Compound & Case & Method & Remark & Nuclear quadrupole coupling constant C_Q of ⁷¹Ga [MHz] \\
\hline
a-Ga2O3 & Ga atom (bonded to 4 O at 1.86 to 1.90 Å) (the higher in coupling of 2 such), melt-quench model no. 3, without defects & r²SCAN with semicore states & such values missed their lab check; a learned potential made the glass & 19.7 \\
amorphous InGaZnO4 generated with a cooling rate of 3 K/ps & Ga atom (bonded to 4 O; 3.44 Å from the defect) at an O vacancy (charge 0; the missing O was bonded to 1 Ga and 3 Zn; nearest metals Ga at 1.6 Å, Zn at 1.8 Å, Zn at 1.8 Å, Zn at 3.1 Å and Ga at 3.4 Å) & HSE06 on r²SCAN geometries & such values missed their lab check; a learned potential made the glass & 34.5 \\